Computed values

Calculations on Ga(CH3)2F + HF → Ga(CH3)F2 + CH4 (gas-phase protonolysis) with ωB97M-V//ωB97X-D3(BJ) yield a quantum tunnelling correction factor at 100 °C from the Eckart model for the highest transition state of 2.1, a quantum tunnelling correction factor at 200 °C from the Eckart model for the highest transition state of 1.6, a quantum tunnelling correction factor at 300 °C from the Eckart model for the highest transition state of 1.3 and a quantum tunnelling correction factor at 400 °C from the Eckart model for the highest transition state of 1.2.
Calculations on the reaction Ir(C2H4)2(Cp)* + O* → Ir(C2H4)2* + cyclo[CH(O)CHCHCHCH]* on Ir(211) with rev-vdW-DF2 (remark: this method puts whole depositions too far uphill; an adsorbate's ring lies on the surface, and has nearly left its metal) yield a reaction energy at infinite separation of the adsorbed species of 0.07 eV.
With r2SCAN+rVV10, we obtain for the band of the bend of OH bonded to Si (mixed with the motion of the slab's own bonds; Si-O stretch of OH bonded to Si; the 2nd highest in wavenumber of 3 such; one mode per cell) at the reacting site before the step O-H* + SiMe3(NEt2) → O-SiMe2(NEt2)* + CH4 on amorphous SiO2 with 4.1 OH per nm² (1.5 nm² cell) (remark: such values missed their lab check in r2SCAN+rVV10; one small patch, and a learned potential made the glass; less sure, as it couples to atoms that were held) a harmonic frequency of 870 cm⁻¹.
With DFT (r2SCAN), we obtain for an O atom (bonded to 2 Ga and 1 Zn; 3.31 Å from the defect) at an O vacancy holding one H (charge +1; as H on metal; the missing O was bonded to 2 Ga and 1 Zn; nearest metals Ga at 1.6 Å, Zn at 2.3 Å, Ga at 2.8 Å, Ga at 2.8 Å and Ga at 3.2 Å) in amorphous Ga-Zn mixed oxide with a molar Ga-to-Zn ratio of 5:1 (remark: such values missed their lab check; a learned potential made the glass) an electric quadrupole coupling constant C_Q of the O-17 nucleus of 5.88 MHz and an electric field gradient asymmetry parameter of 0.34.